Relaxed structures from a DFT study of the aqueous cleavage of the Ge-Ge bond of GeH2(GeH3)-GeH3 (a cluster model of germanium) by OH⁻; no further explicit waters

They can include metastable forms and fragments. Learned potentials proposed many of the starting structures.

The reactants' complex (3 Ge, 9 H and 1 O atoms, charge -1, singlet), relaxed in B3LYP-D4 in a continuum of water:
13
pbc="F F F"
Ge -0.077 -1.835 -0.739
Ge -1.059 -0.439 0.996
Ge -0.269 1.862 0.896
O 2.362 1.03 -2.039
H -0.549 -3.299 -0.605
H 1.463 -1.818 -0.644
H -0.481 -1.325 -2.137
H -2.599 -0.458 0.856
H -0.724 -1.034 2.384
H 1.252 1.928 1.142
H -0.568 2.483 -0.483
H -0.967 2.723 1.973
H 2.215 0.18 -1.6

The products' complex (3 Ge, 9 H and 1 O atoms, charge -1, singlet), relaxed in B3LYP-D4 in a continuum of water:
13
pbc="F F F"
Ge 1.81 0.153 -0.746
Ge -0.143 1.597 -1.148
Ge -1.366 -1.383 1.514
O -1.583 0.699 -1.583
H 3.138 0.822 -1.189
H 1.705 -1.177 -1.533
H 1.993 -0.233 0.742
H -0.354 2.464 0.138
H 0.267 2.607 -2.274
H -0.931 0.059 1.819
H -2.852 -1.404 1.116
H -1.171 -2.25 2.774
H -0.513 -1.953 0.37

An intermediate (3 Ge, 9 H and 1 O atoms, charge -1, singlet), relaxed in B3LYP-D4 in a continuum of water:
13
pbc="F F F"
Ge -1.458 -0.299 1.152
Ge 0.39 1.234 1.569
Ge 0.867 -0.752 -2.133
O 1.049 1.883 -0.006
H -0.943 -1.681 0.707
H -2.384 0.264 0.056
H -2.284 -0.481 2.445
H 1.556 0.555 2.325
H -0.037 2.509 2.323
H -0.604 -1.204 -2.579
H 1.277 -2.202 -1.588
H 1.512 -0.981 -3.583
H 1.059 1.155 -0.686

An intermediate (3 Ge, 9 H and 1 O atoms, charge -1, singlet), relaxed in B3LYP-D4 in a continuum of water:
13
pbc="F F F"
Ge -0.155 1.225 -1.797
Ge 0.28 -0.964 -0.23
Ge -0.141 0.391 1.751
O 0.733 -2.654 0.826
H 0.747 2.508 -1.608
H 0.041 0.996 -3.349
H -1.581 1.903 -1.809
H -0.901 -1.659 -0.948
H 1.69 -1.079 -0.85
H 0.953 1.476 1.892
H -1.492 1.132 1.619
H -0.175 -0.408 3.079
H 0 -2.867 1.424
